Compound	Space group	Functional	Result
Al₂Cu₂La	I4/mmm, no. 139	r2SCAN	number of electrons in occupied 5d states per La atom 2.3; normalized first moment of the occupied La 5d projected density of states about EF -2.01 eV; number of electrons in occupied 4f states per La atom 0.1; normalized first moment of the occupied La 4f projected density of states about EF -1.74 eV; number of electrons in occupied 3d states per Cu atom 9.7; normalized first moment of the occupied Cu 3d projected density of states about EF -3.26 eV
CaMoO₈Pa₂	Cmmm, no. 65	r2SCAN shifted to the HSE06 gap	computed excess of the optical onset over the energy gap 1.18 eV; threshold energy for direct absorption of 10 per micrometer 3.12 eV; absorption coefficient at 589 nm from direct transitions 0.41 per μm; ideal solar cell efficiency η (thickness L = 0.5 μm, direct absorption) 7.2 %
CuEuSn₂	Cmcm, no. 63	r2SCAN	Cu quadrupolar coupling magnitude 4.89 MHz; highest nuclear quadrupole resonance frequency of copper 2.52 MHz
BiCa₃Te₄	I4/mmm, no. 139	r2SCAN+rVV10	normalized first moment of the occupied Te 5p projected density of states about EF -3.59 eV
C27H27NO4	P1	r2SCAN+rVV10	number of electrons in occupied 2p states per N atom 3.6; normalized first moment of the occupied N 2p projected density of states about the VBM -5.24 eV
CuN₂O₆	P1̄, no. 2	r2SCAN+rVV10	minimum N–O interatomic distance 1.22 Å; minimum Cu–O interatomic distance 1.97 Å
NaPuSnCl6	P-31c	r2SCAN+rVV10	ΔEf -1.94 eV atom⁻¹
PuB2O6	C2	r2SCAN+rVV10	in-plane hole mass 3.2 m0; density of states effective mass of holes 6.7 m0; valence band effective density of states Nv at room temperature 4.4e+20 cm⁻³; separation of the two highest valence bands in the VBM spin channel 0.12 eV; E_VBM − E_VBM(opposite spin) 0.57 eV
Br₂Cl₄K₂U	C2/m, no. 12	r2SCAN+U	E_VBM − E_VBM(opposite spin) 1.12 eV; conduction band edge splitting ΔEc between spin channels 0.99 eV
Nd₂O₆W	P2₁2₁2₁, no. 19	r2SCAN	electron effective mass me* along the a direction 3.3 m0; electron effective mass along [010] 16 m0; electron effective mass along c 28 m0
B₁₂H₁₈N₂Na₂	P3̄m1, no. 164	r2SCAN+rVV10	hole effective mass mh* in the (001) plane 6.0 m0; effective mass of holes in the c direction 4.2 m0
ZnAl	P4/nmm	r2SCAN	reflectivity for light of wavelength 450 nm 86 %; reflectivity for light of wavelength 550 nm 81 %; reflectivity for light of wavelength 633 nm 74 %; reflectivity for light of wavelength 650 nm 74 %
InLa₅	Cmmm, no. 65	r2SCAN	imaginary part of the interband dielectric function at 0.5 eV 113; imaginary part of the interband dielectric function at 0.75 eV 65; imaginary part of the interband dielectric function at 1 eV 56; imaginary part of the interband dielectric function at 1.25 eV 50; imaginary part of the interband dielectric function at 1.5 eV 36; imaginary part of the interband dielectric function at 2 eV 21
Bi₄Ca₂Sr₃	P2₁/c, no. 14	r2SCAN+rVV10 shifted to the HSE06 gap	RI (589 nm, ⊥ bc plane) 4.05; n (E ∥ c, λ = 589 nm) 4.22; b-axis refractive index at 589 nm 4.35
Ir₂RhSi₂	P3̄m1, no. 164	r2SCAN	ħω_p (intraband, unscreened) 6.17 eV; smallest eigenvalue of the unscreened plasma frequency tensor 5.51 eV; lowest bulk plasmon energy 22.07 eV; solar absorptance αs (opaque) 43 %; visible light transmission (VLT) through a 10 nm film 27 %; spectral extent of optical hyperbolicity 0.00 eV
Pt₅RhSc₂	Pbam, no. 55	r2SCAN	Sc 3d partial density of states at the Fermi level per eV per Sc atom 0.34; Rh 4d partial density of states at the Fermi level per eV per Rh atom 1.28; Pt 5d partial density of states at the Fermi level per eV per Pt atom 0.73